Within r2SCAN, Gd₂MoO₃(SeO₃)₃ (P1̄, No. 2) is found to have an electrons per atom (filled shells, Se 4p) of 2.1, a band centre from the valence band top (filled shells, Se 4p) of -4.77 eV, an electrons per atom (filled shells, O 2p) of 4.8 and a band centre from the valence band top (filled shells, O 2p) of -2.66 eV. Within r2SCAN+rVV10, Ba₄AlP₄ (P4₂/nmc, No. 137) is found to have an electrons per atom (filled shells, Ba 5p) of 6.0, a band centre from the Fermi level (filled shells, Ba 5p) of -12.83 eV, an electrons per atom (filled shells, Al 3p) of 2.0, an electrons per atom (filled shells, P 3p) of 4.6 and a band centre from the Fermi level (filled shells, P 3p) of -1.15 eV. Hf₃TiC₄ (Cmmm, No. 65) was studied in r2SCAN, where its electrons per atom (filled shells, Hf 5d) equals 2.8, its electrons per atom (filled shells, Ti 3d) equals 2.6, its band centre from the Fermi level (filled shells, Ti 3d) equals -2.75 eV, its electrons per atom (filled shells, C 2p) equals 3.3 and its band centre from the Fermi level (filled shells, C 2p) equals -2.87 eV. Cr₂N (P3̄1m, No. 162) was studied in r2SCAN, where its electrons per atom (filled shells, Cr 3d) equals 4.8, its band centre from the Fermi level (filled shells, Cr 3d) equals -2.56 eV, its electrons per atom (filled shells, N 2p) equals 4.1 and its band centre from the Fermi level (filled shells, N 2p) equals -6.40 eV.